Computed values

Q: What does optB88-vdW//rev-vdW-DF2 give for MoO2/MoSi2(10-11) (hexagonal phase, Si termination) (remark: the same calculation in rev-vdW-DF2 missed its lab check)?
A: The ΔE_ads (negative for stable adsorption) is -6.05 eV and the E_f [reference phases: Mo(s), H2O(g), H2(g)] is -2.07 eV.

Task: estimate the ωB97X-D3(BJ) result for gaseous CFCl2⁻ (singlet, anion of: dichlorofluoromethyl radical).
Answer: charge on the C atom from Hirshfeld population analysis (HPA) -0.19 e, charge on the F atom from Hirshfeld population analysis (HPA) -0.17 e and Hirshfeld charge on each Cl atom -0.32 e

Task: estimate the r²SCAN+rVV10 result for Be-doped m-Hf0.5Zr0.5O2 (P21/c), 6.25 cat% Be, with 3.12% compensating O vacancies (zero stress, one Hf15Zr15Be2O62 special quasirandom structure (SQS)) (remark: not checked against measurements).
Answer: smallest pseudocubic lattice constant 5.130 Å, second-longest pseudocubic lattice parameter 5.159 Å and length of the longest pseudocubic cell edge 5.312 Å

Q: What does HSE06-D3(BJ)//r²SCAN+rVV10 give for the reaction SiH2Cl2(g) → SiH2Cl* + Cl* (dissociative adsorption; SiH2Cl goes to the Ge atom and Cl to the Sn atom) at the two atoms of one dimer (bare Ge and bare Sn) on otherwise hydrogen-terminated Ge(001) 2x1 surface (2.56 nm² supercell) (remark: r2SCAN+rVV10 missed its lab check on barriers; a barrierless path may exist)?
A: The E_a from the adsorbed state is 0.65 eV, the transition-state energy relative to the separated reactants is 0.03 eV, the barrier for the reverse reaction is 1.64 eV and the effective energy barrier (largest climb from any state to any later state on the path) is 0.65 eV.

Q: What does rev-vdW-DF2 give for CH3CH(CH3)OH* dissociation to CH3CH(CH3)O* + H* on the (110) face of the γ phase of TiAl, Al-terminated?
A: The stretched O-H bond length in the TS geometry (bond breaking) is 1.31 Å, the magnitude of the TS imaginary frequency with the slab atoms held fixed is 1275 1/cm, the net QTAIM charge on the adsorbate in the transition state is -0.79 e and the ΔZPE‡ (forward) is -0.20 eV.

Q: What does r²SCAN give for an O atom (of a hydroxyl; neighbours Ga at 2.00 Å (which has 5 O), In at 2.17 Å (6 O); H at 0.987 Å; 0.99 Å from the defect) at interstitial H (charge -1; as a hydroxyl; nearest metals Ga at 2.4 Å, In at 2.5 Å, In at 2.8 Å, In at 3.2 Å and Zn at 3.3 Å) in a-InGaZnO4 cooled at a rate of 3 × 10¹² K/s (remark: not checked against measurements; a learned potential made the glass; it may ionize in a larger cell; metals trap two of the electrons, and in HSE06 such forms are almost never as stable as charge +1; includes a lasting rearrangement of the glass; without the cell's charged background, about 0.2 eV higher per unit of positive charge; with the core hole its sign may differ)?
A: The initial-state oxygen 1s core-electron binding energy minus its mean value in the film without defects is 0.23 eV and the change in the atom's initial-state O 1s binding energy on introducing the defect is 0.33 eV.

Q: What does transition-state theory on r²SCAN+rVV10 give for the reaction Mo(CO)6 → Mo(CO)5* + CO at a full inhibitor layer of 1,3-dimethylimidazol-2-ylidene (bound by IMe + H* → C5H9N2*; 0.7 per nm²) on a-SiO2 with a surface OH coverage of 4.1 per nm² (1.45 nm² periodic slab, gas held at 10 Pa) (remark: not checked against measurements; one patch of a glass that a learned potential made; the slab has a lower form; with estimated vibrations)?
A: The Arrhenius desorption energy E_des of the gaseous product, T = 250 °C is 0.11 eV, the log10 of the pre-exponential factor for product desorption in s⁻¹ at 250 °C is 13.5 and the common logarithm of k_des in s⁻¹ for the volatile product at 250 °C is 12.4.

Task: estimate the LDA result for monoclinic (P21/c) HfO2 with Gd on 6.25% of the cation sites, Si on 3.12% of the cation sites and compensating vacancies on 1.56% of the O sites (stress-free, one quasi-random Hf29Gd2SiO63 cell) (remark: not checked against measurements).
Answer: energy relative to the polar o-phase (Pca2_1) -33.0 meV per formula unit

Task: estimate the PBE0-D3(BJ)/SMD//B3LYP-D4 result for the aqueous-phase reaction Ge(GeH3)(SiH3)(OH)-GeH3 + F⁻ (Ge–Ge cleavage, SiGe cluster model) (1 M etchant, +3 explicit H2O, direct reaction, no adduct formed) (remark: this method missed its lab check; the vibrations don't confirm a saddle).
Answer: Gibbs free energy change from the isolated reactants to the first transition state, where the germanium–fluorine bond forms and the germanium–germanium bond breaks, at 25 °C 127.2 kJ mol⁻¹

Task: estimate the HSE06+rVV10 on r²SCAN+rVV10 geometries result for Pt single atom + V_S(top) + V_S(bottom), nearest pair, in free-standing 1T-ZrS2 monolayer (remark: the same calculation in r2SCAN+rVV10 missed its lab check; the empty opening is metastable).
Answer: E_ads at the most favorable site, referenced to the isolated atom, positive for binding 6.69 eV, transition-state energy for penetration relative to the free atom -5.64 eV, energy relative to an adatom on the pristine sheet at its deepest site -1.89 eV and energy at the through-sheet saddle point with respect to an adatom on the defect-free sheet -0.83 eV

Task: estimate the r²SCAN result for an extra O atom in amorphous Ru37Ta37N26 (in one cell, at the highest saddle of the easiest endless path, with nearby atoms Ta 2.02, Ru 2.03, Ru 2.05, Ta 2.16, Ta 2.53 Å away, without zero-point energy) (remark: not checked against measurements; for H in metallic glasses such barriers are mostly above the measured ones; a learned potential made the glass).
Answer: activation energy of permeability (per atom, from triplet-state O2 gas) -0.98 eV and diffusion barrier 2.53 eV

Task: estimate the rev-vdW-DF2 result for the band of the scissor of SiH2 bonded to C and Ge (one mode per cell) at the reacting site after the step SiH3CH3(g) → SiH2CH3* + H* (at the two atoms of one dimer (bare Ge and bare Ge)) on Si(001)-(2×1):H surface (termination intact outside the sites involved) (2.4 nm² surface cell) (remark: the product may have lower forms).
Answer: harmonic vibrational wavenumber ν̃ 905 1/cm

Q: What does DD-PBE0 give for interstitial F in amorphous In-Ga-Zn oxide (In:Ga:Zn = 1:1:2) (at a site where it rests at charge -1 as a fluoride ion, with F bonded to Zn at 2.10 Å, In at 2.20 Å, In at 2.44 Å, Fermi level at the conduction band minimum, against ½F2) (remark: a learned potential made the glass; not checked against measurements; one site in one model)?
A: The formation energy at charge -1 is -3.84 eV.

Q: What does ωB97M-V//ωB97X-D3(BJ) give for the gas-phase dissociative ionization e⁻ + RhMe(CO)3 → RhMe(CO)2⁺ + CO + 2 e⁻ (remark: not checked against measurements)?
A: The thermochemical onset at 0 K is 9.08 eV.

Q: What does r²SCAN+rVV10 give for the reaction [C6H5N]H* + Ru(EtCp)2 → [C6H5N]Ru(EtCp)* + EtCpH (Ru(EtCp)2 = bis(ethylcyclopentadienyl)ruthenium) at a full inhibitor layer of aniline (bound by aniline → C6H6N* + ½ H2; 2.6 per nm²) on pristine Mo(110) (surface cell area 1.54 nm²)?
A: The H–C distance between the reacting atoms in the transition state is 1.20 Å, the Ru–N distance between the reacting atoms in the transition state is 2.02 Å, the N–H distance between the reacting atoms in the transition state is 1.57 Å, the shortest reacting Ru–C distance at the TS (of 5) is 2.16 Å and the reacting Ru-C distance at the transition state, longest of 5 is 3.14 Å.

Q: What does HSE06 (relaxed in HSE06) give for one Cl atom replacing one O atom in a-Ga2O3 (remark: a learned potential made the glass; not checked against measurements)?
A: The transition energy E(+1/-1), standard deviation over sites is 0.20 eV.

Q: What does r²SCAN with HSE06 band edges give for N_i in Y3Al5O12 garnet (Δμ_i = 0 for all elements, relative to the elemental phases) (remark: a lower state may be missing; not checked against measurements)?
A: The energy of defect formation with the Fermi level at the gap centre is 5.27 eV and the ground-state defect charge for E_F − E_V = E_g/2 is 0.00 e.

Q: What does r²SCAN-D4//ωB97X-D3(BJ) give for the gas-phase dissociative electron attachment e⁻ + ReCl5 → ReCl4 + Cl⁻ (remark: not checked against measurements)?
A: The thermochemical onset at 0 K is -0.68 eV.

Q: What does ωB97M(2) with measured sublimation enthalpies give for the reaction Ir(MeCp)(chd)(g) + 6 N2H4(g) → Ir(s) + 12 HCN(g) + 27/2 H2(g) (chd: 1,3-cyclohexadiene) (remark: the same calculation in ωB97M-V missed its lab check)?
A: The change in enthalpy on reaction, ΔH, at 298 K is 9.45 eV.

Task: estimate the r²SCAN result for an O vacancy holding one H in amorphous In-Sn oxide (In:Sn = 9:1) (charge +1, with H bonded to Sn at 1.81 Å, In at 2.07 Å, and 2.43 Å from the nearest O) (remark: a learned potential made the glass; this method's wavenumbers just missed their lab check).
Answer: ω_max of H (harmonic) 1656 1/cm and net atomic charge of H from Bader analysis -0.46 e

Q: What does optB88-vdW//rev-vdW-DF2 give for the reaction SiCH2CHCH2* → CH2CHCH2* + Si* on Si-terminated IrSi(011) (axes b < a < c) (remark: the same calculation in rev-vdW-DF2 missed its lab check; only an estimate, as no saddle converged)?
A: The E_a from the adsorbed reactant is 0.40 eV.

Q: What does r²SCAN+rVV10 give for Rh single atom + V_Se(top) + V_Se(bottom), nearest pair, in free-standing 1T-PtSe2 monolayer (where the atom settles on the sheet)?
A: The atoms-in-molecules (AIM) charge on Rh is 0.21 e, the site-projected moment of Rh (Hirshfeld scheme) is 0.88 μ_B, the total spin magnetic moment is 1 μ_B and the shortest rhodium–platinum distance is 2.50 Å.

Q: What does ωB97M-V//ωB97X-D3(BJ) give for gaseous SiMe2(StBu) (name: (tert-butanethiolato)dimethylsilicon) (remark: not checked against measurements)?
A: The adiabatic EA is 1.49 eV.

Task: estimate the r²SCAN result for interstitial H in 2H-WS2 [P63/mmc] (2H polytype, at the measured lattice, charge -1, Cs symmetry, local vibrational mode: the highest of 4, mainly a stretch of S-H) (remark: rough, as the stretch pulls hard on its neighbours).
Answer: deuterium isotopic shift Δν in the harmonic approximation (D substituted for the defect H) -435.4 1/cm and harmonic H/D frequency ratio with the defect's H replaced by D 1.402